DFT results

Compound & Space group & System & Method & Remark & Result \\
\hline
monoclinic In$_5$PN$_2$Sb$_2$ & #12 & - & PBEsol & - & density of states N(E) averaged over approximately E$_F$ ± 0.2 eV 0.300 states/eV per atom; Hill shear modulus 20.90 GPa; VRH-averaged elastic modulus E 57.22 GPa; VRH Poisson's ratio 0.369; isotropic aggregate V$_P$ 3.720 km s⁻¹; transverse acoustic velocity v$_T$ in polycrystalline form 1.695 km s⁻¹ \\
V₂SSeTe₂ & P3m1 & - & HSE06 & - & density of states N(E) averaged over approximately E$_F$ ± 0.2 eV 0.321 states/eV per atom; spin polarization ratio near the Fermi energy 48.78 %; largest local spin magnetic moment μ$_{spin}$ 1.722 μB \\
Ti2Ru3Ga & P4/mmm & - & r²SCAN+SOC & doubtful & density of states N(E) averaged over approximately E$_F$ ± 0.2 eV 0.425 states/eV per atom \\
MgHfPtPd & F-43m & - & r2SCAN & - & density of states N(E) averaged over approximately E$_F$ ± 0.2 eV 0.492 states/eV per atom; average electron speed at the Fermi level 6.582 10⁵ m/s; ħω_p (directional average) 5.861 eV; direction-averaged resistivity scaling figure of merit (ρ$_{0λ}$) 9.853 10⁻¹⁶ Ω m² \\
WCu2Ni & Pmmm & on the lattice of WPt2Ni & r2SCAN & - & density of states N(E) averaged over approximately E$_F$ ± 0.2 eV 0.798 states/eV per atom; average electron speed at the Fermi level 2.995 10⁵ m/s; ħω_p (directional average) 4.635 eV; direction-averaged resistivity scaling figure of merit (ρ$_{0λ}$) 10.09 10⁻¹⁶ Ω m² \\
hexagonal ZnMo$_4$GeC$_2$ & #187 & - & LDA & - & density of states N(E) averaged over approximately E$_F$ ± 0.2 eV 0.475 states/eV per atom \\
Mn2FeSi & F-43m & - & HSE06 & not the ground state & density of states N(E) averaged over approximately E$_F$ ± 0.2 eV 0.511 states/eV per atom; spin polarization ratio near the Fermi energy -57.65 %; largest local spin magnetic moment μ$_{spin}$ 4.061 μB \\
Si4Ge3Sn & Cm & -3% biaxial strain in the (001) plane & SCAN+rVV10 & - & density of states N(E) averaged over approximately E$_F$ ± 0.2 eV 0.036 states/eV per atom \\